Compound; Symmetry; System; Method; Remark; Surface energy [J/m²]
MgScS2; R-3m; (11-20) surface, 3.6 Å film; DFT-HSE06; doubtful: it includes the strain energy of another functional's geometry; 0.87
tetragonal CoGe2NiSc; I-4m2, no. 119; (100) face, 7.6 Å film; DFT-PBEsol; -; 1.76
tetragonal ordered Rb2S0.5Se0.5; P4/mmm, no. 123; (101) face, 4.5 Å film; PET-OMat-S+D3(BJ) (machine-learned potential); -; 0.23
trigonal CuIO6Sr; P312, no. 149; (11-20) face, 10.3 Å film; r²SCAN+D4; doubtful: it includes the strain energy of another functional's geometry; 1.32
tetragonal La2RuZn4; P4/nmm, no. 129; (100) face, 3.5 Å film; DFT-PBEsol; -; 1.25
orthorhombic MoSiTi; Pnma, no. 62; (001) face, 16.1 Å film; HISS; doubtful: it includes the strain energy of another functional's geometry; 2.84
tetragonal Mn4MoV5; P4/mmm, no. 123; (101) face, 5.6 Å film; DFT-PBEsol; -; 3.62
monoclinic Ag3BaSb2; C2/m, no. 12; (110) face, 13.2 Å film; SCAN+rVV10; doubtful: it includes the strain energy of another functional's geometry; 0.74
orthorhombic GePtSc; Pnma, no. 62; (001) face, 3.7 Å film; DFT-PBEsol; -; 1.65
PtNiAl3; P3m1; (11-20) surface, 4.1 Å film; PET-OMat-S (machine-learned potential); -; 1.43
Ti5Ru4Ga; P4/mmm; (110) surface, 4.3 Å film; DFT-HSE06; doubtful: it includes the strain energy of another functional's geometry; 2.39
tetragonal RhSn2SrZn; P4/nmm, no. 129; (100) face, 6.9 Å film; DFT-PBEsol; -; 0.95
monoclinic AsBaSb; P21/m, no. 11; (010) face, 10.7 Å film; HISS; doubtful: it includes the strain energy of another functional's geometry; 0.51
tetragonal AgCoHf4; P4/mmm, no. 123; (110) face, 6.7 Å film; DFT-PBEsol; -; 2.04
rhombohedral Ba2FN; R-3m, no. 166; (10-10) face, 5.7 Å film; PET-MAD-S 1.6 (machine-learned potential); -; 0.63
monoclinic ordered In0.6Ga0.4As; C2, no. 5; (100) face, 4.7 Å film; MACE-MPA-0 (machine-learned potential); -; 0.73